DFT results

r2SCAN gives Mn substituting for Ni at the coincidence interface of Si-terminated NiSi2(111) with O-terminated α-quartz SiO2(0001) (one solute atom per 0.88 nm², matched at 7:4 surface cells, rotated by 19.1°, SiO2 strained by 2.4% and 2.4%) (remark: not checked against measurements; an idealized interface, with no sites tried inside the SiO2; the partner has distorted; the conductor would break within itself first; the bare oxygen-rich face may have a lower form) a substitutional-solute segregation energy to the NiSi₂ fracture surface from bulk NiSi₂ (negative for favorable segregation) of -0.07 eV.